1. rutile TiO2 (P42/mnm), Cu on Ti's site, charge +2, spin 5/2, about C1 symmetry, nucleus: O with 2 Ti at 1.90 Å and 1 Cu at 1.95 Å, 1.95 Å from the atom with the most spin: PBEsol on HSE06 geometries (remark: a lower, rearranged state exists; not a gapped ground state in this method) isotropic hyperfine interaction with the oxygen-17 nucleus -8.60 MHz, ¹⁷O anisotropic hfi parameter (A∥ − a)/2 -3.38 MHz, ¹⁷O quadrupolar coupling constant CQ -2.97 MHz, ∫(ρ↑ − ρ↓) dV over the atom's Voronoi cell 0.140 electrons
2. α-quartz O2Si, (As_Si + B_Si) complex, charge +1, spin 1/2, about C1 symmetry, nucleus: O with 2 Si at 1.61 to 1.63 Å, 4.72 Å from the atom with the most spin: DD-PBE0 on HSE06 geometries (remark: HSE06, which gave the structure, may spread the hole too far) isotropic hyperfine interaction with the oxygen-17 nucleus -4.45 MHz, ¹⁷O anisotropic hfi parameter (A∥ − a)/2 -1.32 MHz, ¹⁷O quadrupolar coupling constant CQ -5.74 MHz, ∫(ρ↑ − ρ↓) dV over the atom's Voronoi cell 0.006 electrons
3. monoclinic HfO2 (P21/c), (N_O + N_O) complex, charge +3, spin 1/2, on the O site with 3 Hf at a mean 2.08 Å and the O site with 3 Hf at a mean 2.08 Å, about C1 symmetry, nucleus: O with 4 Hf at 2.09 to 2.35 Å, 2.71 Å from the atom with the most spin: PBEsol on HSE06 geometries isotropic hyperfine interaction with the oxygen-17 nucleus -3.96 MHz, ¹⁷O anisotropic hfi parameter (A∥ − a)/2 -1.73 MHz, ¹⁷O quadrupolar coupling constant CQ 0.65 MHz, ∫(ρ↑ − ρ↓) dV over the atom's Voronoi cell 0.011 electrons
4. bixbyite In2O3 (Ia-3), Zn on In's site next to a vacancy of In, charge -1, spin 1/2, on the In site with 6 O at a mean 2.18 Å and the In site with 6 O at a mean 2.19 Å, about C1 symmetry, nucleus: O with 1 O at 1.31 Å and 1 In at 2.35 Å, 1.31 Å from the atom with the most spin: HSE06 isotropic hyperfine interaction with the oxygen-17 nucleus -43.4 MHz, ¹⁷O anisotropic hfi parameter (A∥ − a)/2 -73.5 MHz, ¹⁷O quadrupolar coupling constant CQ -13.8 MHz, EFG asymmetry parameter η 0.79, ∫(ρ↑ − ρ↓) dV over the atom's Voronoi cell 0.416 electrons, s-orbital spin population in the atom's PAW sphere 0.008 electrons
5. θ-Al2O3 (C2/m), vacancy of O, charge -1, spin 1/2, on the O site with 3 Al at a mean 1.79 Å, about Cs symmetry, nucleus: O with 4 Al at 1.79 to 2.07 Å, 2.07 Å from the atom with the most spin, mean of 2 alike: DD-PBE0 on HSE06 geometries isotropic hyperfine interaction with the oxygen-17 nucleus -43.6 MHz, ¹⁷O anisotropic hfi parameter (A∥ − a)/2 -3.50 MHz, ¹⁷O quadrupolar coupling constant CQ -1.17 MHz, ∫(ρ↑ − ρ↓) dV over the atom's Voronoi cell 0.032 electrons
6. cubic O3Y2, H_i center, charge 0, spin 1/2, about C3 symmetry, nucleus: O with 4 Y at 2.26 to 2.32 Å and 1 H at 2.44 Å, 2.44 Å from the atom with the most spin, mean of 3 alike: HSE06 (remark: this charge is never the stable one) isotropic hyperfine interaction with the oxygen-17 nucleus -19.1 MHz, ¹⁷O anisotropic hfi parameter (A∥ − a)/2 -12.2 MHz, ¹⁷O quadrupolar coupling constant CQ -1.08 MHz, EFG asymmetry parameter η 0.68, ∫(ρ↑ − ρ↓) dV over the atom's Voronoi cell 0.070 electrons, s-orbital spin population in the atom's PAW sphere 0.003 electrons
7. GaInO4Zn (P2/m), (Al_Zn + Va_Zn) complex, Ga and Zn ordered in rows, charge 0, spin 1/2, about C1 symmetry, nucleus: O with 2 Ga at 1.87 to 2.17 Å and 2 Zn at 2.04 Å, 2.49 Å from the atom with the most spin: r2SCAN on HSE06 geometries (remark: this charge is never the stable one; in a test radical the isotropic part was over 25% off the all-electron value) isotropic hyperfine interaction with the oxygen-17 nucleus -16.8 MHz, ¹⁷O anisotropic hfi parameter (A∥ − a)/2 -19.6 MHz
8. alpha-quartz GeO2 (P3121), B on Ge's site, charge 0, spin 1/2, about C1 symmetry, nucleus: O with 1 Ge at 1.78 Å, with the most spin: r2SCAN on HSE06 geometries (remark: in a test radical the isotropic part was over 25% off the all-electron value) isotropic hyperfine interaction with the oxygen-17 nucleus -93.7 MHz, ¹⁷O anisotropic hfi parameter (A∥ − a)/2 -136 MHz